Within PBEsol, Cd2Zn3S4Se (I-4m2) is found to have a hole effective mass (harmonic mean over directions) of 0.321 m0, a Hill shear modulus of 24.09 GPa, a polycrystalline Young's modulus (Hill) of 64.71 GPa, a second-order elastic constant C11 of 109.0 GPa and a second-order elastic constant C12 of 36.15 GPa.
Within GAM, Ag₂TlInI₄ (P2/m) is found to have a hole effective mass (harmonic mean over directions) of 0.615 m0.
Within r²SCAN, K2Sn2Se5S (P1) is found to have a hole effective mass (harmonic mean over directions) of 1.354 m0, a highest phonon frequency at q = 0 for the cell used in the calculation of 347.0 cm-1 and an alloy formation enthalpy from the P1̄ parent compounds KSnS₃ and KSnSe₃ of 9.389 meV per atom.
W₄SeTe₇ (Cm) was studied in rVV10 (remark: doubtful), where its hole effective mass (harmonic mean over directions) equals 1.347 m0.
Ca₂P₂O₇ (C2/m) was studied in r²SCAN, where its hole effective mass (harmonic mean over directions) equals 2.538 m0.
CaY₄Se₇ (Cm) was studied in PBEsol, where its hole effective mass (harmonic mean over directions) equals 0.518 m0, its Hill shear modulus equals 30.54 GPa, its polycrystalline Young's modulus (Hill) equals 79.03 GPa, its Poisson's ratio from the Hill-averaged bulk and shear moduli equals 0.294 and its longitudinal sound velocity v_l (polycrystalline) equals 4.494 km s⁻¹.
CsLiCdTe₂ (I4̄m2) was studied in r²SCAN, where its hole effective mass (harmonic mean over directions) equals 0.531 m0.
Within r²SCAN, KLi2F3 (Immm) (remark: doubtful) is found to have a hole effective mass (harmonic mean over directions) of 2.388 m0.
BeHgS2 (P-4m2) was studied in PBEsol, where its hole effective mass (harmonic mean over directions) equals 0.296 m0, its Hill shear modulus equals 30.86 GPa, its polycrystalline Young's modulus (Hill) equals 81.60 GPa, its second-order elastic constant C11 equals 118.5 GPa and its second-order elastic constant C12 equals 38.62 GPa.
Within TM, YNbSe4 (I41/a) (remark: doubtful) is found to have a hole effective mass (harmonic mean over directions) of 0.797 m0.
Within r²SCAN, Sr₂ZnTeO₆ (C2/m) (remark: doubtful: two programs disagree under PBEsol) is found to have a hole effective mass (harmonic mean over directions) of 1.205 m0.
Zr₃S₂Se₄ (P3m1) was studied in rVV10, where its hole effective mass (harmonic mean over directions) equals 0.271 m0, its Hill shear modulus equals 22.78 GPa, its polycrystalline Young's modulus (Hill) equals 56.59 GPa, its second-order elastic constant C11 equals 113.4 GPa and its second-order elastic constant C12 equals 25.37 GPa.
Within LDA, Ag2RbPS4 (I-42m) is found to have a hole effective mass (harmonic mean over directions) of 0.594 m0.
Within vdW-DF, Mg3Pb2HgS6 (P3m1) is found to have a hole effective mass (harmonic mean over directions) of 1.028 m0.
ScTaO₄ (I4̄m2) was studied in PBEsol, where its hole effective mass (harmonic mean over directions) equals 1.746 m0, its Hill shear modulus equals 55.58 GPa, its polycrystalline Young's modulus (Hill) equals 150.9 GPa, its Poisson's ratio from the Hill-averaged bulk and shear moduli equals 0.358 and its longitudinal sound velocity v_l (polycrystalline) equals 6.392 km s⁻¹.
Within LDA, Zn₆HfO₈ (Fm3̄m) is found to have a hole effective mass (harmonic mean over directions) of 0.860 m0.
Within PBEsol, Bi6O8S (R-3) (remark: doubtful) is found to have a hole effective mass (harmonic mean over directions) of 1.647 m0.
ScClI₂ (C2/m) was studied in rev-vdW-DF2, where its hole effective mass (harmonic mean over directions) equals 0.808 m0.
Within r²SCAN, Rb₂K₂BeAs₂ (R3̄m) is found to have a hole effective mass (harmonic mean over directions) of 1.857 m0 and a highest phonon frequency at q = 0 for the cell used in the calculation of 789.9 cm-1.
Within r2SCAN+rVV10, P₂Te₂S (R3̄m) is found to have a hole effective mass (harmonic mean over directions) of 0.248 m0.
Within TASK, K3PbSe3 (C2/m) (remark: doubtful) is found to have a hole effective mass (harmonic mean over directions) of 0.714 m0.
Within PBEsol, Mg₄TaNbN₆ (Cm) is found to have a hole effective mass (harmonic mean over directions) of 1.817 m0, a Hill shear modulus of 43.10 GPa, a polycrystalline Young's modulus (Hill) of 114.9 GPa, a highest phonon frequency at q = 0 for the cell used in the calculation of 838.0 cm-1, a Poisson's ratio from the Hill-averaged bulk and shear moduli of 0.333 and a longitudinal sound velocity v_l (polycrystalline) of 5.976 km s⁻¹.
SrSnH6 (Fm-3m) was studied in PBEsol, where its hole effective mass (harmonic mean over directions) equals 0.872 m0, its Hill shear modulus equals 10.66 GPa, its polycrystalline Young's modulus (Hill) equals 28.10 GPa, its second-order elastic constant C11 equals 68.26 GPa and its second-order elastic constant C12 equals 4.53 GPa.
Ba2CaAl2As4 (C2/m) was studied in r²SCAN, where its hole effective mass (harmonic mean over directions) equals 0.709 m0.
Within PBEsol, Na₆S₂Se (I4/mmm) (remark: doubtful) is found to have a hole effective mass (harmonic mean over directions) of 0.944 m0.
Zn₃In₃AsP₂Te₃ (Cm) was studied in PBEsol, where its hole effective mass (harmonic mean over directions) equals 0.188 m0, its Hill shear modulus equals 26.25 GPa, its polycrystalline Young's modulus (Hill) equals 68.08 GPa, its highest phonon frequency at q = 0 for the cell used in the calculation equals 324.0 cm-1, its alloy formation enthalpy from the R3m parent compounds ZnInAsTe and ZnInPTe equals -0.004 meV per atom and its Poisson's ratio from the Hill-averaged bulk and shear moduli equals 0.297.
Within PBEsol, HgHfCl6 (R-3) is found to have a hole effective mass (harmonic mean over directions) of 2.180 m0, a Hill shear modulus of 10.18 GPa, a polycrystalline Young's modulus (Hill) of 26.40 GPa, a second-order elastic constant C11 of 32.30 GPa and a second-order elastic constant C12 of 12.10 GPa.
LaSb₂O₄Br (P4/mmm) was studied in r2SCAN+D3(BJ), where its hole effective mass (harmonic mean over directions) equals 0.753 m0.
Within LDA, Hf₄ZrS₅Se₅ (P3m1) (remark: doubtful: the gap is so narrow that the bands may be inverted) is found to have a hole effective mass (harmonic mean over directions) of 0.242 m0.
Within N12, LiNbOsSi (F4̄3m) (remark: doubtful: the gap is so narrow that the bands may be inverted) is found to have a hole effective mass (harmonic mean over directions) of 0.483 m0.
NaAg2Cl3 (I4/mmm) was studied in PBEsol, where its hole effective mass (harmonic mean over directions) equals 0.701 m0, its Hill shear modulus equals 11.38 GPa, its polycrystalline Young's modulus (Hill) equals 31.48 GPa, its second-order elastic constant C11 equals 56.84 GPa and its second-order elastic constant C12 equals 41.52 GPa.
NaAuGeSe₂ (P2/c) was studied in AM05, where its hole effective mass (harmonic mean over directions) equals 0.395 m0.